First-principles data

a free-standing (011) film of 8 cation layers cut from polar orthorhombic (Pca21) ZrO2, polar axis c, at -1.5% biaxial strain, bare, faces named by its polarization as cut; r2SCAN on r2SCAN+rVV10 geometries (remark: not checked against measurements); energy of the equally strained crystal that it was cut from relative to the bulk monoclinic (P21/c) phase without strain: 72.9 meV per cation
a free-standing (011) film of 8 cation layers cut from polar orthorhombic (Pca21) HfO2, polar axis c, at -3% biaxial strain, with 1 × (OH⁻ added on the positive face and H⁺ added on the negative face) per 35 Å² cell; r2SCAN on r2SCAN+rVV10 geometries (remark: not checked against measurements); energy of the equally strained crystal that it was cut from relative to the bulk monoclinic (P21/c) phase without strain: 153.5 meV per cation
unsupported (001) nanosheet comprising 6 cationic layers of t-Hf₀.₅Zr₀.₅O₂ (P42/nmc), indexed on a 3.6 × 3.6 × 5.2 Å cell, Hf and Zr in alternate planes, at +1.5% biaxial strain, bare, held to its symmetry; LDA on r2SCAN+rVV10 geometries (remark: not checked against measurements); energy of the equally strained crystal that it was cut from relative to the bulk monoclinic (P21/c) phase without strain: 142.4 meV per cation